DFT results

formula  case  functional  remark  result
hydroxylated (001) surface of anatase TiO2 with 4.7 terminal OH groups per nm²  surface Ti atom (bonded to 6 O; 1.5 Å below the adsorbate-free surface's top heavy atom) beside intact adsorbed Hf(OMe)4, coverage 0.78 per nm²  r2SCAN ΔSCF on r2SCAN+rVV10 geometries  its lab check passed, but had no case like this; the real surface's full reconstruction is left out; its calibration, in a metal, may not carry over; less sure for a transition metal in a compound  Ti 2p3/2 core ionization energy (relative to the vacuum level of the surface with no adsorbate, calibrated using one experimental peak) 463.46 eV
bare, unpassivated (001) surface of the C54 polymorph of TiSi2  surface Ti atom (bonded to 8 Si, and to S of the adsorbate; 0.1 Å below the adsorbate-free surface's top heavy atom) beside reacted SOCl2 (split into S (on Si and Ti), O (on Si and Ti) and 2 × Cl (on Ti)), coverage 0.64 per nm²  RPBE ΔSCF on r2SCAN+rVV10 geometries  its lab check passed, but had no case like this; the thin slab distorts; the surface is metastable, as it has a lower form; its calibration, in a metal, may not carry over; other products may be lower  Ti 2p3/2 core-level binding energy relative to EF (calibrated against one experimental peak) 453.82 eV
pristine TiN (100) facet  surface Ti atom (bonded to 5 N, and to O of the adsorbate; 0.3 Å above the adsorbate-free surface's top heavy atom) beside intact adsorbed MoOCl4, coverage 0.86 per nm²  r2SCAN ΔSCF on r2SCAN+rVV10 geometries  its lab check passed, but had no case like this; partly dissociated, with a bond stretched by over 18%; may be in another magnetic state; its calibration, in a metal, may not carry over; may include a change of magnetic state  Ti 2p3/2 core-level binding energy relative to EF (calibrated against one experimental peak) 454.64 eV